With BEEF-vdW, we obtain for Ag1 Au1 Ti1 (No. 107) a density of states within about 0.2 eV of the Fermi level of 0.599 states/eV per atom, a mean Fermi velocity of 2.754 10⁵ m/s, a spin polarisation near the Fermi level of 39.26 %, an elastic constant C11 of 122.6 GPa, an elastic constant C12 of 131.8 GPa and an elastic constant C13 of 85.10 GPa. Calculations on Al3 Nb2 Ru1 (No. 166) with HSE yield a density of states within about 0.2 eV of the Fermi level of 0.612 states/eV per atom, a shear modulus (Hill average) of 96.67 GPa, a Young's modulus (Hill average) of 246.4 GPa, an elastic constant C11 of 283.9 GPa, an elastic constant C12 of 106.9 GPa and an elastic constant C13 of 136.0 GPa. Calculations on Nb5Ag (Cmmm) (+3% uniaxial strain along [100]) with DFT-LDA yield a density of states within about 0.2 eV of the Fermi level of 0.966 states/eV per atom. Calculations on ScTaTi2P2 (I4mm) with HSE yield a density of states within about 0.2 eV of the Fermi level of 0.281 states/eV per atom.